| compound | system | method | remark | passivation reaction energy E_r w.r.t. H2 molecules, with the Fermi energy at the centre of the 4H-SiC band gap (negative values exothermic) [eV] |
|---|---|---|---|---|
| C vacancy with added 2 H near the interface of SiO2 on the polar faces of 4H-SiC | 3.8 Å into the 4H-SiC from interface 1, the Si face, (0001), of 4H-SiC against SiO2 | r²SCAN | one site in one model; not checked against measurements | -0.43 |